Simulation summary

[r2SCAN+U+rVV10] Cl8CrPbSn2 (P-1, triclinic): hole mass along the b-axis = 2.5 m_e, hole effective mass mh* at 5° from [100] = 35 m_e
[r2SCAN] La2YRh2 (P4/mbm): plasma frequency = 2.63 eV, Fermi-surface rms average of vF = 2.71 ×10⁵ m/s, resistivity–mean free path product (ρλ) = 21.2 ×10⁻¹⁶ Ω m², ωp,min = 2.50 eV, largest intraband plasma frequency = 2.69 eV, electrical resistivity times electron mean free path (ρ·λ) for transport along the best axis = 20.4 ×10⁻¹⁶ Ω m²
[r2SCAN+rVV10 shifted to the HSE06 gap] C14H18CoN12O8 (P-1, triclinic): refractive index at 589 nm for light polarized at 27° to a = 1.50, n (λ = 589 nm, E at 19° to c) = 1.77, index of refraction at 589 nm along a principal axis tilted 25° from b = 1.89
[r2SCAN+U] PbFeGe3O7(OH)2·H2O (P21/m, monoclinic): energy above the convex hull = 0.0 meV per atom, volumetric mass density = 5.31 g/cm³, DFT+SOC formation energy = -1.568 eV per atom
[r2SCAN+rVV10] C22H15ClN2 (P-1): energy above the convex hull = 237 meV per atom, cohesive energy of the solid = 5.36 eV per atom, volumetric mass density = 1.42 g/cm³
[r2SCAN+U shifted to the HSE06 gap] Co3O8Rb8 (C2/m, monoclinic): refractive index at 589 nm for light polarized along b = 1.63, refractive index at 589 nm for light polarized at 33° to a = 1.76, n (λ = 589 nm, E at 16° to c) = 1.84
[r2SCAN] Ac6BiO12 (R-3, rhombohedral): N_6s(EF) of Bi in states/(eV·Bi atom) = 0.001, N_6p(EF) of Bi in states/(eV·Bi atom) = 0.002, N_6d(EF) of Ac in states/(eV·Ac atom) = 0.039, N_5f(EF) of Ac in states/(eV·Ac atom) = 0.11, N_2p(EF) of O in states/(eV·O atom) = 0.77
[r2SCAN+U] CrGdIrO6 (P-31c, trigonal): Gd spin moment magnitude (with SOC) = 6.82 Bohr magnetons, Cr spin moment magnitude (with SOC) = 2.22 Bohr magnetons, Ir spin moment magnitude (with SOC) = 0.95 Bohr magnetons, O spin moment magnitude (with SOC) = 0.18 Bohr magnetons, net spin magnetic moment including spin–orbit interaction = 7.13 μB per formula unit
[r2SCAN+rVV10] SrAgSbTe3 (P21/m): main component Vzz of the EFG tensor at Ag = 3.28 ×10²¹ V/m², Ag-site field-gradient asymmetry parameter = 0.06, main component Vzz of the EFG tensor at Sr = 2.59 ×10²¹ V/m², Sr-site field-gradient asymmetry parameter = 0.12, Sr NQCC (absolute value) = 19.1 MHz, maximum strontium nuclear quadrupole resonance (NQR) frequency = 3.18 MHz
[r2SCAN] Sc2Ni12Si7 (P-3): maximum ρλ over the transport axes = 32.9 ×10⁻¹⁶ Ω m²
[r2SCAN] Cs4Pa3Si4O17 (C2/m): theoretical total gap width in the non-metallic spin channel = 3.91 eV
[r2SCAN] In3Sc2Zr (P4/mmm, tetragonal): ε′(633 nm) = 5.1, imaginary part of the dielectric function at 633 nm = 17
[r2SCAN+rVV10] KTl2BS3 (P21/m): main component Vzz of the EFG tensor at K = 1.11 ×10²¹ V/m², K-site field-gradient asymmetry parameter = 0.63, K NQCC (absolute value) = 1.61 MHz, maximum potassium nuclear quadrupole resonance (NQR) frequency = 0.857 MHz, main component Vzz of the EFG tensor at Tl = 11.7 ×10²¹ V/m², Tl-site field-gradient asymmetry parameter = 0.97
[r2SCAN+rVV10] La2P3Y (P-3m1, trigonal): cell volume per atom = 26.0 Å³ per atom
[r2SCAN + SOC] BaRbS4V (P21/m, monoclinic): VB spin splitting = 0.00 meV, k-linear spin-splitting coefficient of the valence band = 0.00 eV Å, spin-splitting energy ΔE (CB) = 0.00 meV, coefficient α of the linear-in-k spin splitting in the conduction band = 0.00 eV Å
[r2SCAN+rVV10] Cd2HgTe3 (Cc, monoclinic): per-atom electron population of the occupied Hg(5d) states = 10, VBM-referenced center of mass of the occupied Hg 5d partial DOS = -6.73 eV, per-atom electron population of the occupied Cd(4d) states = 10, VBM-referenced center of mass of the occupied Cd 4d partial DOS = -8.45 eV, per-atom electron population of the occupied Te(5s) states = 1.9, VBM-referenced center of mass of the occupied Te 5s partial DOS = -11.00 eV
[r2SCAN] Ca2Cu2S5Zr (C2/m, monoclinic): energy above the convex hull = 11 meV per atom, cohesive energy of the solid = 4.83 eV per atom, volumetric mass density = 3.93 g/cm³
[r2SCAN] Ba2CuSi3 (Fddd, orthorhombic): C44 = 34.7 GPa, C55 = 36.1 GPa, C66 = 53.2 GPa
[r2SCAN] AgCrGeSe3 (Cmcm): theoretical smallest direct band-gap energy Eg,dir = 0.97 eV
[r2SCAN+rVV10] C8H12O4 (P-1, triclinic): theoretical smallest direct band-gap energy Eg,dir = 3.70 eV
[r2SCAN shifted to the HSE06 gap] CdIrO6Sr2 (C2/m, monoclinic): n(0) = 2.39, ε_inf = 5.71, real refractive index (589 nm) = 2.85, Δn (long-wavelength limit) = 0.061, Δn(589 nm) = 0.395, E_onset (direct absorption, α = 1/μm) = 2.14 eV
[r2SCAN+rVV10] AuCsP (Cmce, orthorhombic): mean atoms-in-molecules (AIM) charge on Cs = 0.76 e, mean atoms-in-molecules (AIM) charge on Au = -0.38 e, mean atoms-in-molecules (AIM) charge on P = -0.38 e
[r2SCAN] Cr2RuTa3 (P4/mmm, tetragonal): per-atom electron population of the occupied Ta(5d) states = 3.9, occupied Ta 5d band centre relative to EF = -2.59 eV, per-atom electron population of the occupied Cr(3d) states = 5.2, occupied Cr 3d band centre relative to EF = -1.62 eV, per-atom electron population of the occupied Ru(4d) states = 7.3, occupied Ru 4d band centre relative to EF = -3.31 eV
[r2SCAN+rVV10] C10H10Br6CuN2 (P-1, triclinic): VB effective density of states at 300 K = 2.4e+20 cm^-3, splitting between the top valence band and the next same-spin band = 0.00 eV, energy offset to the valence-band maximum of the other spin channel = 0.06 eV
[r2SCAN+U+rVV10] K2MnCl4 (P21/c): average Bader volume of K = 21.4 Å^3, average Bader volume of Mn = 14.0 Å^3, average Bader volume of Cl = 35.4 Å^3
[r2SCAN] C2Cr4GaIn (P-6m2, hexagonal): modulus of elasticity in shear = 86.9 GPa, elastic modulus (E) = 210 GPa, Poisson's ratio (μ) = 0.21, volumetric mass density = 6.82 g/cm³, bulk modulus under hydrostatic loading = 121 GPa, universal anisotropy index A^U = 0.02
[r2SCAN+U+rVV10] Br3Cl3MoRb (Cm, monoclinic): electron effective mass m* = 1.80 m_e
[r2SCAN shifted to the HSE06 gap] Al3O7SrY (Cmm2, orthorhombic): index of refraction along a at a wavelength of 589 nm = 1.74, refractive index at 589 nm for light polarized along b = 1.72, refractive index nc at 589 nm = 1.72
[r2SCAN] La2Ru3RhSi4 (P-4m2): C11 = 267 GPa, C12 = 115 GPa, C13 = 71.0 GPa, C33 = 155 GPa, C44 = 82.5 GPa, C66 = 120 GPa
[r2SCAN] BNi2Pt (Cmcm, orthorhombic): bulk elastic modulus = 245 GPa
[r2SCAN] Bi3In12Mg (P4/mmm, tetragonal): per-atom electron population of the occupied In(5s) states = 1.4, occupied In 5s band centre relative to EF = -4.47 eV, per-atom electron population of the occupied In(5p) states = 1.7, occupied In 5p band centre relative to EF = -3.54 eV, per-atom electron population of the occupied Bi(6s) states = 1.8, occupied Bi 6s band centre relative to EF = -10.60 eV
[r2SCAN+rVV10] Cu2I6Tc (R-3, rhombohedral): net magnetization = 0.00 μ_B/atom